r²SCAN+rVV10 predicts that monoclinic Sn3In2F8 (No. 15) has a per-atom electron population of the occupied In(5s) states of 1.8, a centre of gravity of the occupied In 5s states with respect to the top of the valence band of -1.44 eV, a per-atom electron population of the occupied In(5p) states of 0.6, a centre of gravity of the occupied In 5p states with respect to the top of the valence band of -3.17 eV, a per-atom electron population of the occupied Sn(5s) states of 1.6 and a centre of gravity of the occupied Sn 5s states with respect to the top of the valence band of -4.00 eV.